Computed values

- gaseous Mo(O2CH), name: (formato)molybdenum: binary-encounter-Bethe (BEB) theory on Hartree-Fock orbitals with an ωB97M-V threshold (remark: not checked against measurements; Hartree-Fock's electronic state may differ from DFT's) electron-impact ionization rate coefficient (Maxwellian electrons, kT = 2 eV) 5.1e-16 m³/s, electron-impact ionization rate coefficient (Maxwellian electrons, kT = 3 eV) 3e-15 m³/s, electron-impact ionization rate coefficient (Maxwellian electrons, kT = 5 eV) 1.6e-14 m³/s, electron-impact ionization rate coefficient (Maxwellian electrons, kT = 10 eV) 7.1e-14 m³/s
- gaseous SiMe3(NMe2), name: (dimethylamino)trimethylsilane (DMATMS): binary-encounter-Bethe (BEB) theory on Hartree-Fock orbitals with an ωB97M-V threshold (remark: not checked against measurements) electron-impact ionization rate coefficient (Maxwellian electrons, kT = 2 eV) 5.2e-16 m³/s, electron-impact ionization rate coefficient (Maxwellian electrons, kT = 3 eV) 3.8e-15 m³/s, electron-impact ionization rate coefficient (Maxwellian electrons, kT = 5 eV) 2.4e-14 m³/s, electron-impact ionization rate coefficient (Maxwellian electrons, kT = 10 eV) 1.3e-13 m³/s
- gaseous BMe2(OAc), name: (acetato)dimethylborane: binary-encounter-Bethe (BEB) theory on Hartree-Fock orbitals with an ωB97M-V threshold (remark: not checked against measurements) electron-impact ionization rate coefficient (Maxwellian electrons, kT = 2 eV) 1.4e-16 m³/s, electron-impact ionization rate coefficient (Maxwellian electrons, kT = 3 eV) 1.5e-15 m³/s, electron-impact ionization rate coefficient (Maxwellian electrons, kT = 5 eV) 1.3e-14 m³/s, electron-impact ionization rate coefficient (Maxwellian electrons, kT = 10 eV) 8e-14 m³/s
- gaseous Ru(O)H, name: hydridooxoruthenium: binary-encounter-Bethe (BEB) theory on Hartree-Fock orbitals with an ωB97M-V threshold (remark: not checked against measurements; Hartree-Fock's electronic state may differ from DFT's) electron-impact ionization rate coefficient (Maxwellian electrons, kT = 2 eV) 1.9e-16 m³/s, electron-impact ionization rate coefficient (Maxwellian electrons, kT = 3 eV) 1.5e-15 m³/s, electron-impact ionization rate coefficient (Maxwellian electrons, kT = 5 eV) 9.2e-15 m³/s, electron-impact ionization rate coefficient (Maxwellian electrons, kT = 10 eV) 4.6e-14 m³/s
- gaseous SiF4(py), name: tetrafluoro(pyridine)silicon: binary-encounter-Bethe (BEB) theory on Hartree-Fock orbitals with an ωB97M-V threshold (remark: not checked against measurements) electron-impact ionization rate coefficient (Maxwellian electrons, kT = 2 eV) 1.4e-16 m³/s, electron-impact ionization rate coefficient (Maxwellian electrons, kT = 3 eV) 1.4e-15 m³/s, electron-impact ionization rate coefficient (Maxwellian electrons, kT = 5 eV) 1.2e-14 m³/s, electron-impact ionization rate coefficient (Maxwellian electrons, kT = 10 eV) 7.9e-14 m³/s
- gaseous SnFCl2, name: dichlorofluorotin: binary-encounter-Bethe (BEB) theory on Hartree-Fock orbitals with an ωB97M-V threshold (remark: not checked against measurements) electron-impact ionization rate coefficient (Maxwellian electrons, kT = 2 eV) 1.5e-16 m³/s, electron-impact ionization rate coefficient (Maxwellian electrons, kT = 3 eV) 1.5e-15 m³/s, electron-impact ionization rate coefficient (Maxwellian electrons, kT = 5 eV) 1.1e-14 m³/s, electron-impact ionization rate coefficient (Maxwellian electrons, kT = 10 eV) 6.5e-14 m³/s
- gaseous SH, name: sulfanyl radical: binary-encounter-Bethe (BEB) theory on Hartree-Fock orbitals with an ωB97M-V threshold (remark: not checked against measurements) electron-impact ionization rate coefficient (Maxwellian electrons, kT = 2 eV) 1.2e-16 m³/s, electron-impact ionization rate coefficient (Maxwellian electrons, kT = 3 eV) 1e-15 m³/s, electron-impact ionization rate coefficient (Maxwellian electrons, kT = 5 eV) 6.5e-15 m³/s, electron-impact ionization rate coefficient (Maxwellian electrons, kT = 10 eV) 3.2e-14 m³/s
- gaseous Co(MeCp), name: (methylcyclopentadienyl)cobalt: binary-encounter-Bethe (BEB) theory on Hartree-Fock orbitals with an ωB97M-V threshold (remark: not checked against measurements; Hartree-Fock's electronic state may differ from DFT's) electron-impact ionization rate coefficient (Maxwellian electrons, kT = 2 eV) 1.2e-15 m³/s, electron-impact ionization rate coefficient (Maxwellian electrons, kT = 3 eV) 6e-15 m³/s, electron-impact ionization rate coefficient (Maxwellian electrons, kT = 5 eV) 2.8e-14 m³/s, electron-impact ionization rate coefficient (Maxwellian electrons, kT = 10 eV) 1.2e-13 m³/s
- gaseous GaMe2(CF3), name: dimethyl(trifluoromethyl)gallium: binary-encounter-Bethe (BEB) theory on Hartree-Fock orbitals with an ωB97M-V threshold (remark: not checked against measurements) electron-impact ionization rate coefficient (Maxwellian electrons, kT = 2 eV) 1.4e-16 m³/s, electron-impact ionization rate coefficient (Maxwellian electrons, kT = 3 eV) 1.4e-15 m³/s, electron-impact ionization rate coefficient (Maxwellian electrons, kT = 5 eV) 1.1e-14 m³/s, electron-impact ionization rate coefficient (Maxwellian electrons, kT = 10 eV) 6.7e-14 m³/s
- gaseous SF3Cl, name: chlorotrifluorosulfur: binary-encounter-Bethe (BEB) theory on Hartree-Fock orbitals with an ωB97M-V threshold (remark: not checked against measurements) electron-impact ionization rate coefficient (Maxwellian electrons, kT = 2 eV) 4e-17 m³/s, electron-impact ionization rate coefficient (Maxwellian electrons, kT = 3 eV) 5.2e-16 m³/s, electron-impact ionization rate coefficient (Maxwellian electrons, kT = 5 eV) 5e-15 m³/s, electron-impact ionization rate coefficient (Maxwellian electrons, kT = 10 eV) 3.6e-14 m³/s
- gaseous BOI, name: iodooxoboron: binary-encounter-Bethe (BEB) theory on Hartree-Fock orbitals with an ωB97M-V threshold (remark: not checked against measurements) electron-impact ionization rate coefficient (Maxwellian electrons, kT = 2 eV) 1.8e-16 m³/s, electron-impact ionization rate coefficient (Maxwellian electrons, kT = 3 eV) 1.6e-15 m³/s, electron-impact ionization rate coefficient (Maxwellian electrons, kT = 5 eV) 1e-14 m³/s, electron-impact ionization rate coefficient (Maxwellian electrons, kT = 10 eV) 5.4e-14 m³/s
- gaseous HfCp(NH2)3, name: triamido(cyclopentadienyl)hafnium: binary-encounter-Bethe (BEB) theory on Hartree-Fock orbitals with an ωB97M-V threshold (remark: not checked against measurements; Hartree-Fock's electronic state may differ from DFT's) electron-impact ionization rate coefficient (Maxwellian electrons, kT = 2 eV) 8.4e-16 m³/s, electron-impact ionization rate coefficient (Maxwellian electrons, kT = 3 eV) 5.8e-15 m³/s, electron-impact ionization rate coefficient (Maxwellian electrons, kT = 5 eV) 3.3e-14 m³/s, electron-impact ionization rate coefficient (Maxwellian electrons, kT = 10 eV) 1.6e-13 m³/s
- gaseous BiI, name: bismuth monoiodide: binary-encounter-Bethe (BEB) theory on Hartree-Fock orbitals with an ωB97M-V threshold (remark: not checked against measurements) electron-impact ionization rate coefficient (Maxwellian electrons, kT = 2 eV) 1.2e-15 m³/s, electron-impact ionization rate coefficient (Maxwellian electrons, kT = 3 eV) 6.8e-15 m³/s, electron-impact ionization rate coefficient (Maxwellian electrons, kT = 5 eV) 3.1e-14 m³/s, electron-impact ionization rate coefficient (Maxwellian electrons, kT = 10 eV) 1.1e-13 m³/s
- gaseous Fe(CO)2(NO), name: dicarbonyl(nitrosyl)iron: binary-encounter-Bethe (BEB) theory on Hartree-Fock orbitals with an ωB97M-V threshold (remark: not checked against measurements; its ionization threshold is unsure; Hartree-Fock's electronic state may differ from DFT's; spin-contaminated) electron-impact ionization rate coefficient (Maxwellian electrons, kT = 2 eV) 3e-16 m³/s, electron-impact ionization rate coefficient (Maxwellian electrons, kT = 3 eV) 1.8e-15 m³/s, electron-impact ionization rate coefficient (Maxwellian electrons, kT = 5 eV) 1e-14 m³/s, electron-impact ionization rate coefficient (Maxwellian electrons, kT = 10 eV) 5.6e-14 m³/s
- gaseous SiMeEt, name: ethyl(methyl)silicon: binary-encounter-Bethe (BEB) theory on Hartree-Fock orbitals with an ωB97M-V threshold (remark: not checked against measurements) electron-impact ionization rate coefficient (Maxwellian electrons, kT = 2 eV) 7e-16 m³/s, electron-impact ionization rate coefficient (Maxwellian electrons, kT = 3 eV) 4.1e-15 m³/s, electron-impact ionization rate coefficient (Maxwellian electrons, kT = 5 eV) 2.1e-14 m³/s, electron-impact ionization rate coefficient (Maxwellian electrons, kT = 10 eV) 9.7e-14 m³/s
- gaseous HfCl4(NH3), name: amminetetrachlorohafnium: binary-encounter-Bethe (BEB) theory on Hartree-Fock orbitals with an ωB97M-V threshold (remark: not checked against measurements; Hartree-Fock's electronic state may differ from DFT's) electron-impact ionization rate coefficient (Maxwellian electrons, kT = 2 eV) 2.8e-16 m³/s, electron-impact ionization rate coefficient (Maxwellian electrons, kT = 3 eV) 3e-15 m³/s, electron-impact ionization rate coefficient (Maxwellian electrons, kT = 5 eV) 2.2e-14 m³/s, electron-impact ionization rate coefficient (Maxwellian electrons, kT = 10 eV) 1.3e-13 m³/s